Calculated properties

r2SCAN gives Rh at the (10-12)[1-210] symmetric tilt grain boundary in hcp Ru (substituting for Ru 1.3 Å from the boundary plane, one solute atom per 0.69 nm²) (remark: this method missed its lab check) a segregation energy from a substitutional site in bulk Ru (negative if bound) of -0.01 eV.
HISS gives S-on-O substitution near the interface between an amorphous HfO2 overlayer and a MoS2 monolayer (interface 2, depth 5.5 Å into a-HfO2, 3 hafnium neighbors) (remark: one site in one model; a metastable level in HSE06; the same calculation in HSE06 missed its lab check) a transition level above valence band of monolayer MoS2 (+1/0) of 1.24 eV.
rev-vdW-DF2 gives a bilayer of SnSSe (S-Sn-Se from the bottom) in AbC BaC stacking (registry given bottom first, anions in caps) (remark: not checked against measurements; sensitive to the choice of valence shells) an energy relative to AbC AcB stacking of -10.86 meV per unit cell and an interlayer spacing between the facing atomic planes of 2.874 Å.
rev-vdW-DF2//r2SCAN+rVV10 predicts that the reaction N-H* + SiMe2(OMe)2 → N-SiMe2(OMe)* + MeOH (first ligand exchange) on β-Si3N4(0001) terminated with 6.0 NH2 and 6.0 NH groups per nm² (1.50 nm² supercell) (remark: r2SCAN+rVV10 missed its lab check on barriers; a higher saddle may lie on the way) has an activation barrier (from the adsorbed state) of 1.11 eV, a transition-state energy (relative to the separated reactants) of 0.58 eV, a reverse barrier (from the adsorbed products) of 0.87 eV and an overall barrier (largest rise from any state to a later one, desorption included) of 1.11 eV.